Computed values

| crystal | symmetry | observed | method | electronic contribution to the dielectric constant from r2SCAN |
|---|---|---|---|---|
| orthorhombic Zn2HgSi3As6 | I2_12_12_1 | - | r²SCAN | 12.30 |
| tetragonal Ga2MgGeN4 | P-42m | - | r²SCAN | 5.24 |
| tetragonal ZnCuSiP5 | I-4 | - | r²SCAN | 12.98 |
| tetragonal AlTl2F5 | P4/mmm | - | r²SCAN | 2.64 |
| orthorhombic AlGaSb2 | Pmn2_1 | - | r²SCAN | 12.22 |
| BaHgSe | P63/mmc | - | r²SCAN | 8.79 |
| tetragonal AlZn2CuSe4 | I-42m | - | r²SCAN | 6.71 |
| YGaS2 | R-3m | - | r²SCAN | 7.38 |
| tetragonal NbInZn2N4 | I-42m | - | r²SCAN | 6.70 |
| orthorhombic ZnMgO2 | Pmmn | - | r²SCAN | 3.76 |
| LuHO | F-43m | - | r²SCAN | 4.60 |
| rhombohedral Ta4Sr3O12F2 | R-3m | - | r²SCAN | 4.17 |
| 2H-MoS2 | P63/mmc | electronic permittivity 6.25 (2H, along c, infrared reflectivity) | r²SCAN | 11.74 |
| monoclinic Sn3Be2Se3S3Br4 | P2/m | - | r²SCAN | 4.37 |
| orthorhombic SnCa4Se2S3 | Cmcm | - | r²SCAN | 9.19 |
| orthorhombic indium(II) sulfide | - | - | r²SCAN | 8.39 |
| alacranite (As8S9) | - | - | r²SCAN | 5.88 |
| rhombohedral SmKTe2 | R-3m | - | r²SCAN | 6.09 |
| 4H-GaAs | P63mc | GaAs (F-43m): electronic permittivity 10.9 (used at 9-11 um) | r²SCAN | 11.33 |
| orthorhombic NiSr2O3 | Immm | - | r²SCAN | 5.02 |
| kyawthuite (bismuth antimonate) | - | - | r²SCAN | 4.95 |
| RbSm2CuS4 | Cmcm | - | r²SCAN | 5.95 |
| rhombohedral Cd6HgTe7 | R3 | - | r²SCAN | 8.13 |
| Cu2CdGeSe2S2 | C2 | - | r²SCAN | 9.71 |